{"formula": "ZrTiVSi₆", "sg": "Cm, No. 8", "xc": "DFT (PBEsol)", "bulk modulus [GPa]": 150}
{"formula": "Hf₃ZrMo₂N₆", "sg": "P6̄m2, No. 187", "xc": "DFT (PBEsol)", "bulk modulus [GPa]": 296}
{"formula": "La₃Tl₃S₃Te₂Se", "sg": "Cm, No. 8", "xc": "PET-OMat-S (machine-learned potential)", "bulk modulus [GPa]": 28}
{"formula": "Pb₆SSe₅", "sg": "C2/m, No. 12", "xc": "GFN1-xTB (tight binding)", "bulk modulus [GPa]": 100}
{"formula": "In5P4As", "sg": "Imm2", "xc": "PET-OMat-S+D3(BJ) (machine-learned potential)", "bulk modulus [GPa]": 62}
{"formula": "MnIrPtAu", "sg": "Pmmm, No. 47", "xc": "DFT (PBEsol)", "remark": "not the ground state", "bulk modulus [GPa]": 239}
{"formula": "BaGa₂", "sg": "Fd3̄m, No. 227", "xc": "DFT (PBEsol)", "bulk modulus [GPa]": 45}
{"formula": "ordered Mg₀.₂₅Zn₀.₇₅Se", "sg": "P4̄3m, No. 215", "xc": "DFT-LDA", "bulk modulus [GPa]": 64}